unpassivated (111)-oriented CoSi2 with a terminal Si-Co-Si trilayer, reaction RuO4 → RuO3* + O* (with further changes of bonds), 1.10 nm² supercell, gas pressure 10 Pa by transition-state theory on rev-vdW-DF2//r²SCAN+rVV10 (remark: this method missed its lab check on sticking probabilities; a higher saddle may lie on the way; a structure isn't fully relaxed; other bonds change too) => log10 of the reverse rate constant in s⁻¹ at 250 °C 2.2, log10 of the reactive sticking coefficient at 250 °C 0.0
amorphous WO3 with 4.1 OH per nm² (a model of tungsten's native oxide), tetrakis(dimethylamido)hafnium adsorbed on a full inhibitor layer of 3-hexyne (bound by hexyne + H* → C6H11*; 2.7 per nm²), 1.46 nm² cell by transition-state theory on optB88-vdW//r²SCAN+rVV10 (remark: not checked against measurements; a structure isn't fully relaxed; one patch of a glass that a learned potential made; with estimated vibrations) => Arrhenius activation energy of molecular desorption at 250 °C 0.84 eV, log10 k_des (k_des in s⁻¹) for desorption of the intact molecule at 150 °C 9.0, log10 k_des (k_des in s⁻¹) for desorption of the intact molecule at 250 °C 11.0, log10 k_des (k_des in s⁻¹) for desorption of the intact molecule at 350 °C 12.2
bare Si0.5Ge0.5(100), with buckled dimers (p(2×2)), Si3H8 adsorbed, 1.22 nm² cell by HSE06-D3(BJ)//r²SCAN+rVV10 (remark: not checked against measurements; one random arrangement of the alloy) => molecular adsorption energy (negative if bound) -1.02 eV
hydroxylated wurtzite ZnO(0001), with 5.6 bridging OH per nm², reaction C3H9OSi* + H* → C3H10OSi at a full inhibitor layer of (dimethylamino)trimethylsilane (bound by SiMe3(NMe2) + H* → SiC3H9* + C2H7N; 2.8 per nm²), 1.44 nm² cell by transition-state theory on optB88-vdW//r²SCAN+rVV10 (remark: r2SCAN+rVV10 missed its lab check on layers' densities and losses; the polar slab has an unscreened field) => Arrhenius-form activation energy for release of the gaseous product from the surface at 250 °C 1.56 eV, common logarithm of k_des in s⁻¹ for the volatile product at 250 °C 3.2
Mo (110), bare, MoO2Cl2 adsorbed on a full inhibitor layer of benzoic acid (bound by PhCOOH → C7H5O2* + ½ H2; 2.0 per nm²), 1.54 nm² surface unit cell by r²SCAN+rVV10 => closest approach of the molecule's O to any surface Mo atom 2.02 Å, smallest adsorbate–substrate Mo–Mo separation 2.59 Å, vertical distance of the precursor's Mo above the undisturbed layer's highest heavy atom -0.2 Å, sum of the Bader net atomic charges over the adsorbed molecule -2.00 e
a-HfO2 with a surface OH coverage of 6.7 per nm², reaction O-H* + HfCl4 → O-HfCl3* + HCl at a full inhibitor layer of dichlorodimethylsilane (bound by SiMe2Cl2 + H* → SiC2H6Cl* + HCl; 3.3 per nm²), 1.19 nm² surface unit cell by HSE06-D3(BJ)//r²SCAN+rVV10 (remark: not checked against measurements; one patch of a glass that a learned potential made) => energy of the transition state with respect to the separated reactants 1.22 eV, activation barrier relative to the adsorbed state 2.10 eV, increase in TS energy caused by the inhibitor, relative to the uninhibited surface, each at its best site 2.99 eV, ΔE, separated reactants → adsorbed products -0.12 eV, ΔEr for non-interacting reactants going to non-interacting products 0.17 eV
W(110), with half a layer of O in threefold hollows (2×1), reaction Ru(tmm)(CO)3 → C7H5O3Ru* + H* (by C-H scission, on the surface's metal atoms; Ru(tmm)(CO)3 = tricarbonyl(trimethylenemethane)ruthenium), 1.13 nm² cell by r²SCAN+rVV10 (remark: this method missed its lab check on barriers; a bond of the adsorbed molecule is much longer than in the gas; a lower, reacted state exists; a structure isn't fully relaxed; the saddle may be that of another motion) => activation barrier relative to the adsorbed state 1.17 eV
clean (100)-oriented TiN surface, full inhibitor layer of (dimethylamino)dimethyl(3,3,3-trifluoropropyl)silane (bound by SiMe2(C2H4CF3)(NMe2) → SiC7H15NF3* + ½ H2), lateral cell area 1.78 nm², 1.7 molecules per square nanometre by r²SCAN+rVV10 (remark: this layer may not form) => average length of the C–Ti bonds anchoring the molecules to the surface 2.21 Å, average length of the N–Ti bonds anchoring the molecules to the surface 2.44 Å, mean Bader charge of the largest adsorbed fragment of a molecule -0.62 e, μ_cell(inhibited) − μ_cell(uninhibited), positive for the positive end outward -0.30 e Å
bare cubic TaN(100), distorted, reaction HfCp2Cl2 → C10H9Cl2Hf* + H* (by C-H scission, with the H going to the surface's N; HfCp2Cl2 = dichlorobis(cyclopentadienyl)hafnium), 1.54 nm² cell, gas at 10 Pa by transition-state theory on optB88-vdW//r²SCAN+rVV10 (remark: r2SCAN+rVV10 missed its lab check on sticking probabilities; a structure isn't fully relaxed; its electronic state is in doubt; the ideal slab's distortion is peculiar to this cell; with estimated vibrations) => log k (base 10, k in s⁻¹) for the surface reaction from the adsorbed state at 250 °C 5.5
a-InGaZnO4 with a surface OH coverage of 6.9 per nm², reaction O-H* + RuO4 → O-RuO3(OH)*, 1.16 nm² supercell, gas pressure 10 Pa by transition-state theory on r²SCAN+rVV10 (remark: this method missed its lab check on sticking probabilities; one patch of a glass that a learned potential made; the slab has a lower form; with estimated vibrations) => log10(ν / s⁻¹) of the reaction out of the adsorbed state at 250 °C 12.9, log k (base 10, k in s⁻¹) for the surface reaction from the adsorbed state at 250 °C 2.0
Cu (110), bare, bis(ethylcyclopentadienyl)ruthenium adsorbed, 1.08 nm² surface unit cell by r²SCAN+rVV10 (remark: crowded by its periodic images) => μ_cell(after adsorption) − μ_cell(before adsorption), positive for the positive end outward 0.66 e Å, work function change upon adsorption -1.15 eV, ΔE_ZPE of adsorption -0.05 eV, harmonic adsorption entropy at 250 °C and 1 bar -176 J/(mol K)
Si(100) (2×1) reconstructed surface with every dimer atom capped by one Cl, reaction Ru(tmm)(CO)3 → Ru(tmm)(CO)2* + CO (Ru(tmm)(CO)3 = tricarbonyl(trimethylenemethane)ruthenium), 1.18 nm² surface unit cell by rev-vdW-DF2//r²SCAN+rVV10 (remark: not checked against measurements) => ΔE, separated reactants → adsorbed products 1.20 eV, ΔEr for non-interacting reactants going to non-interacting products 1.33 eV, ΔE_des (gaseous product) 0.14 eV